Computed values

formula & symmetry & theory & remark & highest Γ-point phonon frequency [1/cm] \\
\hline
plumbic iodide (PbI4) & P-43m & r²SCAN+D3(BJ) & without LO-TO splitting & 152 \\
RuCo2PtSi8 & P2/m & MACE-MPA-0 (machine-learned potential) & without LO-TO splitting & 356 \\